Crystal & Case & Functional & Remark & WF of the uncoated surface [eV] \\
\hline
pristine Al(111) & ordered monolayer of the phosphonic acid C11H25O3P (R-PO(OH)2 → RPO3H* + ½ H2, R = undecyl), 4.15 molecules/nm², 2 per cell & optB88-vdW on rev-vdW-DF2 geometries & not checked against measurements; noisy by about 0.05 eV & 4.21 \\
pristine Ir(111) & ordered monolayer of the carboxylic acid C7HF5O2 (R-COOH → RCOO* + ½ H2, R = pentafluorophenyl), 3.93 molecules/nm², 2 per cell & rev-vdW-DF2 & not checked against measurements & 5.79 \\
pristine Pt(111) & ordered monolayer of the amine C4H11N (R-NH2 → RNH2*, R = butyl), 4.28 molecules/nm², 2 per cell & optB88-vdW on rev-vdW-DF2 geometries & not checked against measurements; noisy by about 0.05 eV & 5.99 \\